First-principles data

CaNi3Zn2 in P6/mmm, No. 191
functional: r²SCAN
zz component of the Ca electric-field-gradient tensor in its principal axis system: 1.08 ×10²¹ V/m²
EFG asymmetry parameter η at the Ca site: 0.00
Ca NQCC (absolute value): 1.06 MHz
highest NQR transition frequency for Ca: 0.228 MHz
zz component of the Ni electric-field-gradient tensor in its principal axis system: -3.06 ×10²¹ V/m²
EFG asymmetry parameter η at the Ni site: 0.16

BaAgP3O9 in P212121
functional: r²SCAN
zz component of the Ag electric-field-gradient tensor in its principal axis system: 6.34 ×10²¹ V/m²
EFG asymmetry parameter η at the Ag site: 0.92
zz component of the Ba electric-field-gradient tensor in its principal axis system: -7.62 ×10²¹ V/m²
EFG asymmetry parameter η at the Ba site: 0.72
Ba NQCC (absolute value): 43.5 MHz
highest NQR transition frequency for Ba: 23.6 MHz

Sc2ZnIn in P4/mmm, No. 123
functional: r²SCAN
zz component of the Sc electric-field-gradient tensor in its principal axis system: 0.43 ×10²¹ V/m²
EFG asymmetry parameter η at the Sc site: 0.00
Sc NQCC (absolute value): 2.28 MHz
highest NQR transition frequency for Sc: 0.489 MHz
zz component of the Zn electric-field-gradient tensor in its principal axis system: 2.67 ×10²¹ V/m²
EFG asymmetry parameter η at the Zn site: 0.00

AgScSi2O6 in C2/c, No. 15
functional: r²SCAN
zz component of the Si electric-field-gradient tensor in its principal axis system: -3.15 ×10²¹ V/m²
EFG asymmetry parameter η at the Si site: 0.13

ScCoNi in Imma, No. 74
functional: r²SCAN
zz component of the Sc electric-field-gradient tensor in its principal axis system: -0.64 ×10²¹ V/m²
EFG asymmetry parameter η at the Sc site: 0.51
Sc NQCC (absolute value): 3.40 MHz
highest NQR transition frequency for Sc: 0.708 MHz
zz component of the Co electric-field-gradient tensor in its principal axis system: -3.00 ×10²¹ V/m²
EFG asymmetry parameter η at the Co site: 0.75

NaCrAsO in Pmma, No. 51
functional: r²SCAN
zz component of the O electric-field-gradient tensor in its principal axis system: -1.88 ×10²¹ V/m²
EFG asymmetry parameter η at the O site: 0.47
O NQCC (absolute value): 1.16 MHz
highest NQR transition frequency for O: 0.335 MHz

Ba2Sn3Ge2 in C2/m, No. 12
functional: r²SCAN
zz component of the Ba electric-field-gradient tensor in its principal axis system: 2.14 ×10²¹ V/m²
EFG asymmetry parameter η at the Ba site: 0.18
Ba NQCC (absolute value): 12.2 MHz
highest NQR transition frequency for Ba: 6.14 MHz
zz component of the Ge electric-field-gradient tensor in its principal axis system: 1.81 ×10²¹ V/m²
EFG asymmetry parameter η at the Ge site: 0.31

Sc3RuPd2Ga3 in P-62m, No. 189
functional: r²SCAN
zz component of the Ga electric-field-gradient tensor in its principal axis system: 5.62 ×10²¹ V/m²
EFG asymmetry parameter η at the Ga site: 0.31
Ga NQCC (absolute value): 23.3 MHz
highest NQR transition frequency for Ga: 11.8 MHz